- ferroelectric orthorhombic hafnium oxide, nitrogen–zirconium defect pair (N(O)–Zr(Hf)), charge 0, spin 1/2, on the O site with 3 Hf at a mean 2.10 Å, about C1 symmetry, nucleus: Zr with 6 O at 2.04 to 2.24 Å and 1 N at 2.19 Å, part of the defect, 2.19 Å from the atom with the most spin: DFT-HSE06 (remark: the electron may be partly the host's own) Voronoi spin population of the atom -0.007 electrons, net s-electron spin within the atom's projector augmented-wave sphere -0.002 electrons, d-projected spin magnetization within the atom's PAW sphere -0.008 electrons, atomic f spin population ρf (PAW sphere) 0.001 electrons
- reactant complex of the gas-phase oxidative addition Ru(Me-amd)2(CO) + SiH2Cl2 → Ru(Me-amd)2(SiH2Cl)Cl(CO), singlet; Me-amd: N,N'-dimethylacetamidinate: PBE0-D3(BJ)//ωB97X-D3(BJ) (remark: not checked against measurements) 298 K enthalpy referenced to the isolated reactants -139.0 kJ mol⁻¹
- the product complex of the gas-phase protolysis PtF6 + HBr → PtBrF5 + HF, triplet: r²SCAN-D4//ωB97X-D3(BJ) (remark: not checked against measurements; strong spin-orbit coupling is left out) 298 K enthalpy referenced to the isolated reactants -126.4 kJ mol⁻¹
- rutile GeO2 (P42/mnm), Cu on Ge's site, charge 0, spin 3/2, about Cs symmetry, nucleus: O with 2 Ge at 1.85 Å and 1 Cu at 1.95 Å, 1.95 Å from the atom with the most spin, mean of 2 alike: DD-PBE0 on HSE06 geometries isotropic hyperfine interaction with the oxygen-17 nucleus -28.3 MHz, electron–nuclear dipolar coupling constant T for ¹⁷O (A∥ = A_iso + 2T) -7.16 MHz, ¹⁷O CQ 8.33 MHz, Voronoi spin population of the atom 0.133 electrons
- single adatom of Co on the Mo(110) substrate capped with one pseudomorphic Ru layer: transition-state theory on PBEsol (remark: not checked against measurements; the adatom is partly embedded, or the surface buckles under it; probably depends on the cell's size; the added element's arrangement is assumed; the prefactor is assumed, and may be tenfold off) rate constant k_hop(25 °C) per path, easiest direction 220000 s⁻¹, rate constant k_hop(100 °C) per path, easiest direction 8.6e+06 s⁻¹, rate constant k_hop(250 °C) per path, easiest direction 6.2e+08 s⁻¹, rate constant k_hop(400 °C) per path, easiest direction 7e+09 s⁻¹
- tetragonal rutile tin dioxide, palladium-on-tin substitution (Pd(Sn)), charge -1, spin 1/2, about C2h symmetry, nucleus: Sn with 6 O at 2.05 to 2.08 Å, 3.69 Å from the atom with the most spin, mean of 4 alike: r²SCAN on HSE06 geometries (remark: the isotropic part lacks core polarization) ¹¹⁹Sn isotropic hyperfine parameter -66.0 MHz, axial component b of the tin-119 hyperfine tensor (A∥ = A_iso + 2b) -1.34 MHz
- perovskite SrZrO3 with 1 Zr replaced by Ge in a supercell of 8 formula units, unstressed P-1 cell, pseudocubic setting a ≤ b ≤ c, monodomain, constant strain, 0 K: r²SCAN+rVV10 with PBEsol's Born charges and ε∞ (remark: this method missed its lab check) mean static relative permittivity 37.9, static dielectric constant ε0 in the a direction 38.1, static κ along the b axis 38.5, εc(0) 37.1
- net deposition reaction TiBr4 (g) + 4 SiH3CH3 (g) -> TiSi2 (s) + 2 SiBr2 (g) + 4 H2 (g) + 4 CH4 (g): ωB97M(2) with measured sublimation enthalpies and rev-vdW-DF2's formation energy of the solid (remark: the same calculation in ωB97M-V missed its lab check) ΔH(298 K) of reaction 1.46 eV
- amorphous gallium-zinc oxide (1:2 Ga:Zn), O atom (bonded to 2 Ga and 2 Zn; 2.74 Å from the defect) at an O vacancy holding one H (charge +1; as H on metal; the missing O was bonded to 3 Ga; nearest metals Ga at 1.8 Å, Ga at 1.9 Å, Ga at 2.5 Å, Zn at 3.4 Å and Zn at 3.6 Å): DFT-r2SCAN (remark: such values missed their lab check; a learned potential made the glass; includes a lasting rearrangement of the glass) ¹⁷O NMR quadrupolar coupling parameter C_Q -3.36 MHz, quadrupolar asymmetry 0.38
- amorphous indium gallium zinc oxide with an atomic ratio of In:Ga:Zn = 2:1:3, O atom (bonded to 3 In and 1 Zn; 3.15 Å from the defect) at an O vacancy holding one H (charge +1; as H on metal; the missing O was bonded to 2 In, 1 Ga and 1 Zn; nearest metals Ga at 1.7 Å, In at 2.2 Å, In at 2.5 Å, Zn at 2.5 Å and Ga at 3.2 Å): DFT-r2SCAN (remark: not checked against measurements; a learned potential made the glass; without the cell's charged background, about 0.2 eV higher per unit of positive charge; with the core hole its sign may differ) O 1s binding energy shift in the initial-state approximation, relative to the O mean in the pristine film -0.05 eV, initial-state O 1s core-level binding energy shift relative to the same atom in the defect-free structure 0.09 eV
- AlN(10-10), otherwise clean, reaction OH* → O* + H* (decomposition of an adsorbed fragment; the group's H moves to a surface N atom that is three or more bonds from its site, and its O atom bonds to a surface Al atom that is two bonds from its site) at two bonded surface atoms (Al-OH and N-H), cell area 1.23 nm²: r²SCAN+rVV10 (remark: this method missed its lab check on barriers) activation energy 1.29 eV, ΔE‡_rev 1.13 eV
- amorphous indium-gallium oxide (1:1 In:Ga), In atom (with a share of the trapped electrons; neighbours O at 2.07, 2.17, 2.48 and 2.62 Å; nearest metal In at 2.73 Å; 2.67 Å from the defect) at interstitial H (charge -1; as a hydroxyl; nearest metals Ga at 2.4 Å, Ga at 2.6 Å, Ga at 2.6 Å, In at 2.7 Å and In at 3.4 Å): DFT-r2SCAN (remark: a learned potential made the glass; metals trap two of the electrons, and in HSE06 such forms are almost never as stable as charge +1) defect-induced increase in the s-electron population of the atom's sphere 0.18